First-principles data

Experiment gives NbC (Fm-3m) a work function of 4.02 eV (298 K).
Q: What does r²SCAN give for the NbC(10-12) surface in #194?
A: The work function Φ is 3.46 eV.

Q: What does r²SCAN give for the Hf6CN(2-1-12) surface in #163?
A: The work function Φ is 3.92 eV.

Q: What does r²SCAN give for the ZrNb2C3(010) surface in #71?
A: The work function Φ is 3.41 eV.

Task: estimate the r²SCAN result for the LiNiRhSb(112) surface in #129 (spin-unpolarized).
Answer: work function Φ 4.10 eV

Q: What does r²SCAN give for the (100) surface of ZnMn4N5 in I4/m?
A: The work function Φ is 4.02 eV.

Q: What does r²SCAN give for the (01-12) surface of Ti3Mo4C7 in R-3m?
A: The work function Φ is 3.87 eV.

Task: estimate the r²SCAN result for the Ta2CuZn3(11-22) surface in #194.
Answer: work function Φ 4.30 eV

Task: estimate the PBEsol result for the (310) surface of Ba4ScO4 in I4/m.
Answer: work function Φ 2.32 eV

Q: What does PBEsol give for the Zr2MoN2(001) surface in #139?
A: The work function Φ is 3.11 eV.

Task: estimate the r²SCAN result for the Sr2AlRhO6(10-10) surface in #186.
Answer: work function Φ 4.15 eV

Task: estimate the r²SCAN result for the Na4Pd2O(103) surface in #139.
Answer: work function Φ 2.47 eV

Task: estimate the r²SCAN result for the BaAl3(100) surface in #63.
Answer: work function Φ 3.11 eV

Task: estimate the r²SCAN result for the TiNb2Cu(112) surface in #129.
Answer: work function Φ 4.25 eV

Task: estimate the r²SCAN result for the In3Te2S(010) surface in #44.
Answer: work function Φ 3.97 eV

Task: estimate the r2SCAN+rVV10 result for the (01-13) surface of Ca4Zn2Te3 in P-3m1.
Answer: work function Φ 3.56 eV

Task: estimate the r²SCAN result for the MnCo3(150) surface in #65.
Answer: work function Φ 4.10 eV

Q: What does r²SCAN give for the LiMn3Ge2Te6(001) surface in #12?
A: The work function Φ is 4.26 eV.

Task: estimate the r²SCAN result for the MnFeRu2Ga2(01-12) surface in #164.
Answer: work function Φ 4.68 eV

Q: What does r²SCAN give for the SmNi2B2C(110) surface in #139 (spin-unpolarized)?
A: The work function Φ is 3.63 eV.

Task: estimate the r2SCAN+rVV10 result for the (101) surface of Pd3Se4 in C2/m.
Answer: work function Φ 5.37 eV

Q: What does r2SCAN+rVV10 give for the Ba2Cu3(0001) surface in #166?
A: The work function Φ is 2.66 eV.

Q: What does r²SCAN give for the Ca2Pd3Zn(0001) surface in #166?
A: The work function Φ is 2.82 eV.

Task: estimate the r²SCAN result for the LuTaP2(10-13) surface in #194.
Answer: work function Φ 3.11 eV

Task: estimate the r²SCAN result for the (11-22) surface of Zr5Ge3 in P63/mcm.
Answer: work function Φ 3.67 eV